Calculated properties

rhombohedral AlAgF6 (R-3, No. 148), -2% [0001] uniaxial strain
functional: AM05
energy relative to the unstrained cell: 0.818 meV/atom
uniaxial stress, positive in tension: -1.137 GPa

In2Ga3As2Sb3 (R3m), +1.6% biaxial strain in the (0001) plane
functional: PET-OMAD-S+D3(BJ) (machine-learned potential)
energy relative to the unstrained cell: 4.528 meV/atom
mean in-plane stress, positive in tension: 1.619 GPa

Sn5S6Te4 (P3m1), +1.6% biaxial strain in the (0001) plane, other dimensions held
functional: r2SCAN+D3(BJ)
remark: doubtful
energy relative to the unstrained cell: 4.943 meV/atom

rhombohedral Ta2Mo5 (R-3m, No. 166), biaxially strained by -2% in the (10-10) plane
functional: PET-OMat-S (machine-learned potential)
energy relative to the unstrained cell: 14.74 meV/atom
mean in-plane stress, positive in tension: -7.289 GPa

tetragonal Rb2TiWN4 (I-4, No. 82), biaxially strained by +1% in the (001) plane
functional: PET-OMat-S (machine-learned potential)
energy relative to the unstrained cell: 0.926 meV/atom
mean in-plane stress, positive in tension: 0.765 GPa

La5AgS8 (I-4), +1.6% biaxial strain in the (100) plane, other dimensions held
functional: MACE-MPA-0 (machine-learned potential)
energy relative to the unstrained cell: 5.301 meV/atom
mean in-plane stress, positive in tension: 2.084 GPa

rhombohedral Cd3Mg2Te5 (R3m, No. 160), biaxially strained by +2.4% in the (0001) plane
functional: PET-OMAD-S (machine-learned potential)
energy relative to the unstrained cell: 7.810 meV/atom
mean in-plane stress, positive in tension: 1.540 GPa

trigonal Mn2Rh3Sb (P-3m1, No. 164), biaxially strained by -3% in the (0001) plane
functional: PET-OMat-S (machine-learned potential)
energy relative to the unstrained cell: 27.28 meV/atom
mean in-plane stress, positive in tension: -9.759 GPa

CdHfF6 (P4/mmm), -2.25% biaxial strain in the (001) plane
functional: r2SCAN
energy relative to the unstrained cell: 16.85 meV/atom
mean in-plane stress, positive in tension: -6.006 GPa

beta-USi2 (P6/mmm), +1% biaxial strain in the (10-10) plane
functional: PET-OMat-S (machine-learned potential)
energy relative to the unstrained cell: 1.883 meV/atom
mean in-plane stress, positive in tension: 1.674 GPa

2H-SrNiO3, -3% [1-100] uniaxial strain
functional: PBEsol
energy relative to the unstrained cell: 5.593 meV/atom
uniaxial stress, positive in tension: -5.188 GPa

wurtz-stannite Cu2ZnGeSe4, biaxially strained by +1.6% in the (100) plane
functional: PBEsol
energy relative to the unstrained cell: 3.960 meV/atom
mean in-plane stress, positive in tension: 1.907 GPa

orthorhombic Ir3B2 (Imma, No. 74), -0.5% [001] uniaxial strain
functional: MACE-MPA-0 (machine-learned potential)
energy relative to the unstrained cell: 0.324 meV/atom
uniaxial stress, positive in tension: -1.684 GPa

monoclinic FrAgSnCl2F4 (C2, No. 5), biaxially strained by +1.6% in the (001) plane
functional: PBEsol
energy relative to the unstrained cell: 1.126 meV/atom
mean in-plane stress, positive in tension: 0.422 GPa

Cd4Mg3S2Se5 (R3m), +2.4% biaxial strain in the (11-20) plane, other dimensions held
functional: r2SCAN
energy relative to the unstrained cell: 11.36 meV/atom
mean in-plane stress, positive in tension: 3.634 GPa

Mg7CdSi4 (P-43m), +0.75% shear strain between [110] and [001]
functional: PET-OMat-S (machine-learned potential)
energy relative to the unstrained cell: 0.157 meV/atom
shear stress: 0.310 GPa

ZnIn2Se4 (R3m), +3% biaxial strain in the (0001) plane
functional: r2SCAN+D3(BJ)
energy relative to the unstrained cell: 15.05 meV/atom
mean in-plane stress, positive in tension: 2.966 GPa

monoclinic BaSrLaTaO6 (Cm, No. 8), uniaxial strain ∥ [001]: +3%, transverse dimensions constant
functional: MACE-MPA-0 (machine-learned potential)
energy relative to the unstrained cell: 9.105 meV/atom
uniaxial stress, positive in tension: 5.846 GPa

Zr2TiPt4Si4 (Immm), +1.2% uniaxial strain along [010]
functional: MACE-MPA-0 (machine-learned potential)
energy relative to the unstrained cell: 1.522 meV/atom
uniaxial stress, positive in tension: 2.459 GPa

trigonal NiAuAgIn2 (P3m1, No. 156), -1% [11-20] uniaxial strain
functional: PET-OMat-S (machine-learned potential)
energy relative to the unstrained cell: 0.144 meV/atom
uniaxial stress, positive in tension: -0.228 GPa

L10 NiFe (P4/mmm), +3.38% shear strain between [100] and [001]
functional: EAM (force field)
energy relative to the unstrained cell: 12.18 meV/atom
shear stress: 11.14 GPa

rocksalt TiC, uniaxial strain ∥ [110]: +1%, transverse dimensions constant
functional: MEAM (force field)
energy relative to the unstrained cell: 1.449 meV/atom
uniaxial stress, positive in tension: 4.247 GPa

orthorhombic Ni5In3 (Cmmm, No. 65), biaxially strained by +1.6% in the (010) plane
functional: SevenNet-l3i5 (machine-learned potential)
energy relative to the unstrained cell: 3.053 meV/atom
mean in-plane stress, positive in tension: 2.065 GPa

monoclinic MgHg2S3 (Cc, No. 9), +1.2% [010] uniaxial strain
functional: MACE-MPA-0 (machine-learned potential)
energy relative to the unstrained cell: 0.547 meV/atom
uniaxial stress, positive in tension: 0.568 GPa

rhombohedral MgMnRu2 (R-3m, No. 166), biaxially strained by -1.5% in the (0001) plane
functional: SevenNet-0 (machine-learned potential)
energy relative to the unstrained cell: -2.419 meV/atom
mean in-plane stress, positive in tension: -0.013 GPa

monoclinic ZnV2O6 (C2, No. 5), uniaxial strain ∥ [100]: -3%, transverse dimensions constant
functional: PBEsol
energy relative to the unstrained cell: 2.583 meV/atom
uniaxial stress, positive in tension: -1.823 GPa

MgBeSi2As4 (I-4), -1% biaxial strain in the (001) plane
functional: MACE-MPA-0 (machine-learned potential)
energy relative to the unstrained cell: 1.200 meV/atom
mean in-plane stress, positive in tension: -0.885 GPa

Ru6Cu2IrCo6 (Cm), +1.6% uniaxial strain along [001]
functional: PET-OMat-S (machine-learned potential)
remark: not the ground state
energy relative to the unstrained cell: 3.189 meV/atom
uniaxial stress, positive in tension: 5.034 GPa

monoclinic CoPSe (P21/c, No. 14), +2.4% biaxial strain in (100), no Poisson relaxation
functional: r2SCAN
remark: doubtful: two programs disagree under PBEsol
energy relative to the unstrained cell: 18.55 meV/atom

tetragonal CoSn4 (P4/nbm, No. 125), biaxially strained by -0.5% in the (001) plane
functional: PBEsol
energy relative to the unstrained cell: 0.614 meV/atom
mean in-plane stress, positive in tension: -0.975 GPa

monoclinic CaSiP2O8 (C2/c, No. 15), uniaxial strain ∥ [001]: -3.6%, transverse dimensions constant
functional: PBEsol
energy relative to the unstrained cell: 8.280 meV/atom
uniaxial stress, positive in tension: -6.445 GPa

tetragonal CaAgTeF (P4/nmm, No. 129), +1% [001] uniaxial strain
functional: PBEsol
energy relative to the unstrained cell: 0.248 meV/atom
uniaxial stress, positive in tension: 0.488 GPa